Calculated properties

Calculations on a pair made of a substitutional Be impurity at the Al site and a substitutional Ca impurity at the Al site in AlN (charge -1, spin 1/2, about C1 symmetry, nucleus: Al with 4 N at 1.85 to 1.92 Å, 1.92 Å from the atom with the most spin) with DFT-HSE06 (remark: the isotropic part lacks core polarization) yield a principal ²⁷Al hyperfine value (smallest in size) of -21.0 MHz, a principal ²⁷Al hyperfine value (middle in size) of -23.3 MHz and a principal ²⁷Al hyperfine value (largest in size) of -23.8 MHz.